DFT results

According to r²SCAN, MnCoSi (space group P63/mmc) (remark: doubtful) has a μ_orb of the most magnetic element of 0.004 μB.
At the r2SCAN+rVV10 level, tetragonal CrHfC2 (space group I41/amd) (remark: doubtful) shows a μ_orb of the most magnetic element of -0.007 μB.
According to r²SCAN, MnB2 (space group P6/mmm) (remark: not the ground state; doubtful) has a μ_orb of the most magnetic element of -0.008 μB.